DFT results

compound; symmetry; theory; Voigt–Reuss–Hill shear modulus [GPa]; E_VRH [GPa]; Hill-averaged Poisson ratio; isotropic aggregate V_P [km/s]; shear sound speed (polycrystalline) [km/s]; Debye temperature derived from elastic moduli [K]
AuBiO₂; C2/m; DFT (PBEsol); 17.32; 47.84; 0.381; 2.964; 1.299; 167.5